Computed values

When an atomically thin sheet of S2Se2WZr is calculated with DFT-PBE, the work function is 5.08 eV.